First-principles data

We ran PBEsol ΔSCF on r2SCAN+rVV10 geometries on a C atom (in CH3; bonded to 3 H, and to Si of the surface; one of 2 alike) of reacted AlMe2(OiPr) (split into Al (on N), 2 × CH3 (on Si) and C3H7O (on Si)) on beta-Si<sub>3</sub>N<sub>4</sub> (0001) (clean surface) (surface coverage 0.67 nm⁻²) (remark: its lab check passed, but had no case like this; the surface is metastable, as it has a lower form; other products may be lower) and found that its C 1s BE (vs. E<sub>vac</sub> of the adsorbate-free surface, one-point calibration to experiment) is 289.56 eV.

We ran HSE06 ΔSCF on r2SCAN+rVV10 geometries on a C atom (in C5H16NSi, which has no bond to the surface; bonded to 3 H and N; C-N 1.48 Å) of reacted SiMe3(NMe2) (turned into C5H16NSi (with H from the slab, with no bond to the surface)) on amorphous Ta<sub>2</sub>O<sub>5</sub> surface at a coverage of 4.7 OH per nm² (surface coverage 0.79 nm⁻²) (remark: its lab check passed, but had no case like this; one small patch, and a learned potential made the glass; the surface is metastable, as it has a lower form; other products may be lower) and found that its C 1s BE (vs. E<sub>vac</sub> of the adsorbate-free surface, one-point calibration to experiment) is 292.01 eV.

When a C atom (bonded to 3 H and N; one of 8 alike) of intact adsorbed Zr(NMe2)4 on α-cristobalite SiO2(101) with 4.9 F per nm² (coverage 0.61 per nm²) is calculated with PBEsol ΔSCF on r2SCAN+rVV10 geometries (remark: its lab check passed, but had no case like this; at best metastable, as a reacted form is lower), the C 1s BE (vs. E<sub>vac</sub> of the adsorbate-free surface, one-point calibration to experiment) is 291.36 eV.

When a C atom (in C7H9; bonded to H and 2 C; C-C 1.39 to 1.44 Å) of the adsorbed product of the step Ru(EtCp)2 → Ru(EtCp)* + EtCp* on Ir(111) surface with a 1/4 ML (2×2) oxygen overlayer in fcc hollow sites (surface coverage 0.98 nm⁻²) is calculated with RPBE ΔSCF on r2SCAN+rVV10 geometries (remark: its lab check passed, but had no case like this; the product may have lower forms), the C 1s BE (vs. E<sub>F</sub>, one-point calibration to experiment) is 283.36 eV.

We ran RPBE ΔSCF on r2SCAN+rVV10 geometries on a C atom (bonded to O and 3 C; one of 4 alike) of intact adsorbed Hf(OtBu)4 on bare Cu(111) slab (surface coverage 0.67 nm⁻²) (remark: its lab check passed, but had no case like this; a charge-transfer final state, so the main line may lie higher) and found that its C 1s BE (vs. E<sub>F</sub>, one-point calibration to experiment) is 286.71 eV.

When a C atom (in C6H16HfN2; bonded to 3 H and C; C-C 1.52 Å) of the adsorbed product of the step O-H* + O-Hf(NEtMe)3* → (O)2Hf(NEtMe)2* + HNEtMe (earlier: Hf(NEtMe)4 binds at O-H and loses NEtMe as HNEtMe) on hydroxylated monoclinic ZrO2(001), with 7.5 bridging OH per nm² (coverage 0.93 per nm²) is calculated with HSE06 ΔSCF on r2SCAN+rVV10 geometries (remark: its lab check passed, but had no case like this; the product may have lower forms), the C 1s BE (vs. E<sub>vac</sub> of the adsorbate-free surface, one-point calibration to experiment) is 290.17 eV.

We ran HSE06 ΔSCF on r2SCAN+rVV10 geometries on a C atom (bonded to H and 2 O, and to N of the surface) of intact adsorbed HCOOH on clean GaN(10-10) (surface coverage 1.01 nm⁻²) (remark: its lab check passed, but had no case like this; at best metastable, as a reacted form is lower) and found that its C 1s BE (vs. E<sub>vac</sub> of the adsorbate-free surface, one-point calibration to experiment) is 292.64 eV.

When a C atom (bonded to O and Ru, and to 2 W of the surface) of intact adsorbed RuCpEt(CO)2 on bare W(110) slab (surface coverage 0.88 nm⁻²) is calculated with PBEsol ΔSCF on r2SCAN+rVV10 geometries (remark: its lab check passed, but had no case like this), the C 1s BE (vs. E<sub>F</sub>, one-point calibration to experiment) is 284.91 eV.

We ran PBEsol ΔSCF on r2SCAN+rVV10 geometries on a C atom (bonded to 3 H and C; one of 3 alike) of intact adsorbed tBuNH2 on bare Rh(111) slab (surface coverage 1.01 nm⁻²) (remark: its lab check passed, but had no case like this) and found that its C 1s BE (vs. E<sub>F</sub>, one-point calibration to experiment) is 284.43 eV.

We ran r2SCAN ΔSCF on r2SCAN+rVV10 geometries on a C atom (bonded to O and 2 C, and to Ta of the surface) of intact adsorbed acetone on bare cubic TaN(100), distorted (coverage 0.65 per nm²) (remark: its lab check passed, but had no case like this; the thin slab distorts; the surface is metastable, as it has a lower form; the slab is probably too thin, so it may be 0.4 eV off) and found that its C 1s BE (vs. E<sub>F</sub>, one-point calibration to experiment) is 285.01 eV.

When a C atom (bonded to H, 2 C and Ru, and to Hf of the surface; one of 2 alike) of intact adsorbed Ru(EtCp)2 on bare, unpassivated (001) surface of the monoclinic polymorph of HfO<sub>2</sub> (surface coverage 0.95 nm⁻²) is calculated with PBEsol ΔSCF on r2SCAN+rVV10 geometries (remark: its lab check passed, but had no case like this; the surface is metastable, as it has a lower form; partly dissociated, with a bond stretched by over 18%; a bond of the surface opens), the C 1s BE (vs. E<sub>vac</sub> of the adsorbate-free surface, one-point calibration to experiment) is 290.06 eV.

When a C atom (in a molecule with no bond to the surface; bonded to 3 H and C; one of 2 alike) of intact adsorbed SiMe3(NEt2) on α-Al<sub>2</sub>O<sub>3</sub> (0001) (hydroxylated, bridging OH: 15.3 nm⁻²) (surface coverage 0.73 nm⁻²) is calculated with PBEsol ΔSCF on r2SCAN+rVV10 geometries (remark: its lab check passed, but had no case like this), the C 1s BE (vs. E<sub>vac</sub> of the adsorbate-free surface, one-point calibration to experiment) is 289.60 eV.

When a C atom (bonded to 3 H and C; one of 8 alike) of intact adsorbed Ti(OiPr)4 on bare Ru(0001) (coverage 0.63 per nm²) is calculated with r2SCAN ΔSCF on r2SCAN+rVV10 geometries (remark: its lab check passed, but had no case like this), the C 1s BE (vs. E<sub>F</sub>, one-point calibration to experiment) is 284.95 eV.

When a C atom (bonded to H, O and 2 C) of intact adsorbed AlMe2(OiPr) on bare Pnma-NiSi(010) (shortest cell edge along b) (surface coverage 0.44 nm⁻²) is calculated with RPBE ΔSCF on r2SCAN+rVV10 geometries (remark: its lab check passed, but had no case like this; the thin slab distorts; the surface is metastable, as it has a lower form; at best metastable, as a reacted form is lower), the C 1s BE (vs. E<sub>F</sub>, one-point calibration to experiment) is 286.64 eV.

When a surface C atom (bonded to H and 3 Si; level with the adsorbate-free surface's top heavy atom) beside reacted HCl (split into Cl (on Si) and H (on C)) on clean 4H-SiC(11-20) surface (surface coverage 0.93 nm⁻²) is calculated with PBEsol ΔSCF on r2SCAN+rVV10 geometries (remark: other products may be lower), the C 1s BE (vs. E<sub>vac</sub> of the adsorbate-free surface, one-point calibration to experiment) is 288.97 eV and the XPS chemical shift of C 1s from the substrate component is 0.87 eV.

We ran PBEsol ΔSCF on r2SCAN+rVV10 geometries on a C atom (in C2H5Zn; bonded to 2 H, C and Zn) of the adsorbed product of the step ZnEt2 → ZnEt* + Et* on bare AlN(10-10) (coverage 1.08 per nm²) (remark: its lab check passed, but had no case like this; the product may have lower forms) and found that its C 1s BE (vs. E<sub>vac</sub> of the adsorbate-free surface, one-point calibration to experiment) is 289.33 eV.

When a C atom (bonded to H, 2 C and Zr; one of 5 alike) of intact adsorbed ZrCp(NMe2)3 on clean GaAs(110) (surface coverage 0.74 nm⁻²) is calculated with r2SCAN ΔSCF on r2SCAN+rVV10 geometries (remark: its lab check passed, but had no case like this), the C 1s BE (vs. E<sub>vac</sub> of the adsorbate-free surface, one-point calibration to experiment) is 289.70 eV.

When a C atom (in C5MoO5; bonded to O and Mo; one of 2 alike) of reacted Mo(CO)6 (split into C5MoO5 (on Ni) and CO (on Ni)) on bare Ni(111) slab (surface coverage 1.20 nm⁻²) is calculated with r2SCAN ΔSCF on r2SCAN+rVV10 geometries (remark: its lab check passed, but had no case like this; other products may be lower), the C 1s BE (vs. E<sub>F</sub>, one-point calibration to experiment) is 285.60 eV.

When a C atom (in C10H9Ni; bonded to H, 2 C and Ni; one of 4 alike) of reacted NiCp2 (split into C10H9Ni (on Mo) and H (on Mo)) on bare Mo(110) slab (surface coverage 0.89 nm⁻²) is calculated with r2SCAN ΔSCF on r2SCAN+rVV10 geometries (remark: its lab check passed, but had no case like this; other products may be lower), the C 1s BE (vs. E<sub>F</sub>, one-point calibration to experiment) is 284.10 eV.

We ran r2SCAN ΔSCF on r2SCAN+rVV10 geometries on a C atom (in C6H18AlN3; bonded to 3 H and N; C-N 1.46 Å; one of 4 alike) of reacted Al(NMe2)3 (inserted into a surface Ge-Si bond) on H-terminated Si<sub>0.5</sub>Ge<sub>0.5</sub>(100)-(2×1) (one H per dimer atom) (surface coverage 0.82 nm⁻²) (remark: its lab check passed, but had no case like this; one random arrangement of the alloy; other products may be lower) and found that its C 1s BE (vs. E<sub>vac</sub> of the adsorbate-free surface, one-point calibration to experiment) is 289.75 eV.

We ran r2SCAN ΔSCF on r2SCAN+rVV10 geometries on a C atom (in C2H3O2; bonded to 2 O and C) of reacted acetic acid (split into C2H3O2 (on Ti) and H (on O)) on bare r-TiO<sub>2</sub>(110) (rutile phase) (surface coverage 0.87 nm⁻²) (remark: other products may be lower; less sure, as electrons probably drifted into a level that the hole pulls down) and found that its C 1s BE (vs. E<sub>vac</sub> of the adsorbate-free surface, one-point calibration to experiment) is 294.60 eV.

When a C atom (bonded to H and 2 C) of intact adsorbed hexafluoroacetylacetone (enol) on clean bixbyite In<sub>2</sub>O<sub>3</sub>(111) surface (surface coverage 0.56 nm⁻²) is calculated with r2SCAN ΔSCF on r2SCAN+rVV10 geometries (remark: its lab check passed, but had no case like this), the C 1s BE (vs. E<sub>vac</sub> of the adsorbate-free surface, one-point calibration to experiment) is 289.39 eV.

When a C atom (bonded to 2 H, N and C; one of 4 alike) of intact adsorbed SiH2(NEt2)2 on bare MgO(100) (coverage 0.57 per nm²) is calculated with r2SCAN ΔSCF on r2SCAN+rVV10 geometries (remark: its lab check passed, but had no case like this), the C 1s BE (vs. E<sub>vac</sub> of the adsorbate-free surface, one-point calibration to experiment) is 289.94 eV.

We ran RPBE ΔSCF on r2SCAN+rVV10 geometries on a C atom (in C5MoO5; bonded to O and Mo; one of 2 alike) of the adsorbed product of the step Mo(CO)6 → Mo(CO)5* + CO* on bare Ta(110) slab (surface coverage 0.81 nm⁻²) (remark: its lab check passed, but had no case like this; the product may have lower forms) and found that its C 1s BE (vs. E<sub>F</sub>, one-point calibration to experiment) is 285.60 eV.

When a C atom (bonded to 3 F and C; one of 2 alike) of intact adsorbed hexafluoroacetylacetone (enol) on bare Pd(111) slab (surface coverage 0.95 nm⁻²) is calculated with RPBE ΔSCF on r2SCAN+rVV10 geometries (remark: its lab check passed, but had no case like this), the C 1s BE (vs. E<sub>F</sub>, one-point calibration to experiment) is 290.92 eV.

When a C atom (in C4H12NSi; bonded to 2 H, N and C; one of 2 alike) of the adsorbed product of the step Ge-H* + SiH2(NEt2)2 → Ge-SiH2(NEt2)* + HNEt2 on H–Ge(100)(2×1) with one Ge–H bond per dimer atom (surface coverage 0.78 nm⁻²) is calculated with r2SCAN ΔSCF on r2SCAN+rVV10 geometries (remark: its lab check passed, but had no case like this; the product may have lower forms), the C 1s BE (vs. E<sub>vac</sub> of the adsorbate-free surface, one-point calibration to experiment) is 290.53 eV.

When a C atom (bonded to 6 Ti of the surface) of reacted Mo(CO)6 (split into C4MoO4 (on Ti), C (on Ti), O (on Ti) and CO (on Ti)) on bare Ti(0001) slab (surface coverage 0.84 nm⁻²) is calculated with RPBE ΔSCF on r2SCAN+rVV10 geometries (remark: its lab check passed, but had no case like this; other products may be lower), the C 1s BE (vs. E<sub>F</sub>, one-point calibration to experiment) is 282.03 eV.

When a C atom (in C6H17HfN2O; bonded to 3 H and N; C-N 1.45 Å) of the adsorbed product of the step O-Hf(NEtMe)3* + H2O → O-Hf(NEtMe)2(OH)* + HNEtMe (earlier: Hf(NEtMe)4 binds at O-H and loses NEtMe as HNEtMe) on amorphous InGaZnO4 with 6.9 OH per nm² (coverage 0.86 per nm²) is calculated with r2SCAN ΔSCF on r2SCAN+rVV10 geometries (remark: its lab check passed, but had no case like this; one small patch, and a learned potential made the glass; the surface is metastable, as it has a lower form; the product may have lower forms), the C 1s BE (vs. E<sub>vac</sub> of the adsorbate-free surface, one-point calibration to experiment) is 289.79 eV.

When a C atom (in C4H10AlO; bonded to H, O and 2 C) of reacted AlMe2(OiPr) (split into C4H10AlO (on Cu and O) and CH3 (on O)) on clean Cu<sub>2</sub>O(111) (surface coverage 0.81 nm⁻²) is calculated with HSE06 ΔSCF on r2SCAN+rVV10 geometries (remark: its lab check passed, but had no case like this; another termination may be more stable; the surface is metastable, as it has a lower form; includes a rearrangement of the slab; other products may be lower), the C 1s BE (vs. E<sub>vac</sub> of the adsorbate-free surface, one-point calibration to experiment) is 291.92 eV.

When a C atom (in CH3; bonded to 3 H, and to Pt of the surface) of reacted SiMe3(NHSiMe3) (split into C5H16NSi2 (on Pt) and CH3 (on Pt)) on bare Pt(111) slab (surface coverage 0.94 nm⁻²) is calculated with r2SCAN ΔSCF on r2SCAN+rVV10 geometries (remark: its lab check passed, but had no case like this; other products may be lower), the C 1s BE (vs. E<sub>F</sub>, one-point calibration to experiment) is 283.23 eV.

We ran r2SCAN ΔSCF on r2SCAN+rVV10 geometries on a C atom (in C4H10AlO; bonded to 3 H and C; 3.2 Å above the adsorbate-free surface's top heavy atom) of reacted AlMe2(OiPr) (split into C4H10AlO (on Ga and O) and CH3 (on Ga)) on bare β-Ga2O3(010) (coverage 0.73 per nm²) (remark: its lab check passed, but had no case like this; the surface is metastable, as it has a lower form; other products may be lower) and found that its C 1s BE (vs. E<sub>vac</sub> of the adsorbate-free surface, one-point calibration to experiment) is 289.95 eV.